Calculated properties

We ran BEEF-vdW on Y3NiZn2Al3 (No. 189) and found that its near-Fermi-level density of states (DOS, window half-width ≈ 0.4 eV) is 0.660 states/eV per atom.